NbZrGe2O8 (P-42m) by TASK → DOS near EF (about ±0.4 eV) 0.145 states/eV per atom
Pt3AgCu4In4 (P3m1), same cell size and shape as Ni3AgCu4In4 by r2SCAN → DOS near EF (about ±0.4 eV) 0.280 states/eV per atom
MnSnS4 (P2/m), ferromagnetic (100) planes stacked antiferromagnetically by BEEF-vdW → DOS near EF (about ±0.4 eV) 0.190 states/eV per atom, largest single-site spin moment (m_max) 2.987 Bohr magnetons
MgCdRh8Zn4Si2 (I4/mmm), +4.5% shear strain between [001] and [100] by mTASK → DOS near EF (about ±0.4 eV) 0.288 states/eV per atom
Hf4PbSe8Te2 (P3m1) by SCAN → DOS near EF (about ±0.4 eV) 0.145 states/eV per atom
ZrCoGe (Pnma), -1% [010] uniaxial strain by HSE06 → DOS near EF (about ±0.4 eV) 0.455 states/eV per atom, E(ε) − E(0) 1.095 meV per atom, axial stress under uniaxial loading (tensile positive) -2.205 GPa
Ta5NbMo6 (Immm) by MVS → DOS near EF (about ±0.4 eV) 0.757 states/eV per atom
Mn6SSeTe4 (P3m1) by PBEsol → DOS near EF (about ±0.4 eV) 0.753 states/eV per atom, spin polarisation of the electronic states near the Fermi level -70.67 %, largest single-site spin moment (m_max) 4.344 Bohr magnetons
Ti2PtAl3 (P63/mmc) by PBEsol+SOC → DOS near EF (about ±0.4 eV) 0.960 states/eV per atom, largest single-site spin moment (m_max) 0.089 Bohr magnetons, highest atom-resolved orbital moment mL in absolute value 0.004 Bohr magnetons
Ru2NiCuAl2 (P4mm) by rev-vdW-DF2 → DOS near EF (about ±0.4 eV) 0.858 states/eV per atom
Pd3InSn2 (P63/mmc) by BLYP → DOS near EF (about ±0.4 eV) 0.512 states/eV per atom
ZrFe6Ge4Si2 (P6/mmm) by HSE06 (remark: doubtful: this method may have relaxed the cell to another structure than the given one) → DOS near EF (about ±0.4 eV) 0.266 states/eV per atom, largest single-site spin moment (m_max) 2.897 Bohr magnetons